First-principles data

1. Mg4PtCu intermetallic [I422, tetragonal], (332) slab: DFT-r2SCAN E_vac − E_F 3.8 eV
2. CaMgAg intermetallic [Pnma, orthorhombic], (100) slab: r2SCAN+rVV10 E_vac − E_F 2.9 eV
3. (0001)-oriented Hf2PSe2 surface [R-3m, rhombohedral]: DFT-r2SCAN E_vac − E_F 5.2 eV
4. Fe7Al intermetallic [I4/mmm, tetragonal], (112) slab: DFT-r2SCAN E_vac − E_F 4.2 eV
5. LaZrPd6 intermetallic [P4/mmm, tetragonal], (111) slab: DFT-r2SCAN E_vac − E_F 3.7 eV
6. Hf3ZnO (hafnium zinc oxide) [Cmcm, orthorhombic], (150) slab: DFT-r2SCAN E_vac − E_F 3.7 eV
7. CdSn2As2 (cadmium tin arsenide) [I41/amd, tetragonal], (116) slab: r2SCAN+rVV10 E_vac − E_F 4.8 eV
8. Ag3SeF2 [Immm], (103) surface: r2SCAN+rVV10 E_vac − E_F 5.4 eV
9. PtSe4 (platinum selenide) [P21/c, monoclinic], (100) slab: r2SCAN+rVV10 E_vac − E_F 5.1 eV
10. Zr6Ni2N [C2/m], (310) surface, no spin: DFT-r2SCAN E_vac − E_F 3.7 eV
11. (10-1)-oriented CaAs2P surface [P-1, triclinic]: DFT-r2SCAN E_vac − E_F 4.6 eV
12. ScCo2Ge [Fm-3m], (110) surface: DFT-r2SCAN E_vac − E_F 3.9 eV
13. LaRuSi (lanthanum ruthenium silicide) [P4/nmm, tetragonal], (001) slab: r2SCAN+rVV10 E_vac − E_F 2.5 eV
14. Mn3Ru intermetallic [Cmcm, orthorhombic], (041) slab: DFT-r2SCAN E_vac − E_F 4.1 eV
15. V2WRe intermetallic [Fm-3m, cubic], (110) slab: DFT-r2SCAN E_vac − E_F 4.8 eV
16. HfRh intermetallic [Pm-3m, cubic], (211) slab: r2SCAN+rVV10 E_vac − E_F 3.9 eV
17. Ti3MoAl2 intermetallic [P-3m1, trigonal], (10-12) slab: DFT-r2SCAN E_vac − E_F 4.6 eV
18. Re3Pd intermetallic [P63/mmc, hexagonal], (21-30) slab: DFT-r2SCAN E_vac − E_F 4.6 eV
19. Mg2Ru5B4 (magnesium ruthenium boride) [Pbam, orthorhombic], (100) slab: DFT-r2SCAN E_vac − E_F 4.4 eV
20. (10-12)-oriented Sc4SbS3 surface [P63/mmc, hexagonal]: r2SCAN+rVV10 E_vac − E_F 3.7 eV
21. HfNb4Sb4 (hafnium niobium antimonide) [I4/m, tetragonal], (210) slab: DFT-PBEsol E_vac − E_F 4.6 eV
22. LaPt5 intermetallic [P6/mmm, hexagonal], (21-31) slab: DFT-r2SCAN E_vac − E_F 4.6 eV
23. Zr2Fe intermetallic [I4/mcm, tetragonal], (101) slab: DFT-r2SCAN E_vac − E_F 3.6 eV
24. Sc2CoSi2 [C2/m], (001) surface, no spin: DFT-PBEsol E_vac − E_F 3.4 eV
25. Ta2Ru [I4/mmm], (116) surface: DFT-r2SCAN E_vac − E_F 4.0 eV
26. Ca2Pd3Cu intermetallic [R-3m, rhombohedral], (01-15) slab: DFT-r2SCAN E_vac − E_F 3.4 eV
27. LaCu5Sn intermetallic [P63/mmc, hexagonal], (0001) slab: DFT-r2SCAN E_vac − E_F 3.0 eV
28. (110)-oriented La5SbTe4 surface [I4/mmm, tetragonal]: r2SCAN+rVV10 E_vac − E_F 3.0 eV
29. Pt2PdSi (platinum palladium silicide) [Pnma, orthorhombic], (110) slab: DFT-r2SCAN E_vac − E_F 5.3 eV
30. NbMo intermetallic [Fd-3m, cubic], (211) slab: DFT-r2SCAN E_vac − E_F 3.9 eV
31. NbNiGe [Pnma], (210) surface, no spin: DFT-r2SCAN E_vac − E_F 4.6 eV
32. Ti6ZnSb (titanium zinc antimonide) [Pm-3, cubic], (211) slab: DFT-PBEsol E_vac − E_F 3.8 eV